Within PET-OMat-S (machine-learned potential), Sr2Hg2InGa5 in C2 is found to have a ΔE_f of -0.36 eV atom⁻¹. Hf3ZrPd4Ge4 in Cm (+1% uniaxial strain along [100]) was studied in HSE, where its computed band gap equals 0.00 eV. Within r2SCAN+rVV10, Ga2HfRu in Cmcm, No. 63 (remark: doubtful: it includes the strain energy of another functional's geometry) is found to have a ΔE_f of -0.49 eV atom⁻¹. As measured, CTa (Fm-3m) has a C44 of 190 GPa (B1, single crystal, neutron data), a Poisson's ratio of 0.24 (face centered cubic) and a Debye temperature of 572 K (NaCl type, from elastic constants). Within GGA-PBEsol, rock-salt CTa in Fm-3m, No. 225 is found to have an elastic stiffness constant C44 of 183.8 GPa, a polycrystalline Poisson's ratio ν (Hill average) of 0.228, a longitudinal wave velocity of the polycrystalline aggregate of 6.693 km s⁻¹, a transverse sound velocity v_t of the polycrystalline aggregate of 3.974 km s⁻¹ and a Θ_D (elastic) of 589.8 K. Hg2MgSeTe2 in P3m1 was studied in PET-OMat-S (machine-learned potential), where its K_0 equals 36 GPa. wurtzite CdS in P63mc (+4.5% shear strain between [0001] and [11-20]) was studied in MS-B86bl, where its E_strain equals 2.449 meV per atom and its σ_shear equals 0.667 GPa. CoNiSi2 in P21, No. 4 ((010) in-plane biaxial strain of +1.2%) was studied in GGA-PBEsol (remark: doubtful: the average over energy may be far from the value at the Fermi level itself, and can even change the other way), where its mean density of states in a window of roughly ±0.2 eV centred on E_F equals 0.407 states/eV per atom. Within OFR2, Ag7Al in I4/mmm, No. 139 is found to have a mean density of states in a window of roughly ±0.2 eV centred on E_F of 0.284 states/eV per atom.